Calculated properties

[r²SCAN+rVV10] OH-terminated α-cristobalite SiO₂(101) with 4.9 single Si-OH groups per nm², band of the bend of OH bonded to Si (mixed with the Si-O stretch of OH bonded to Si; motion of the slab's own bonds; the lower in wavenumber of 2 such; one mode per cell), A_cell = 1.6 nm² (remark: not checked against measurements): infrared intensity (per cell, field normal to the surface) = 760 km/mol